Computed values

Q: What does r2SCAN give for Zr2V2O9 [Cmce]?
A: The average volume per atom is 14.7 Å³/atom.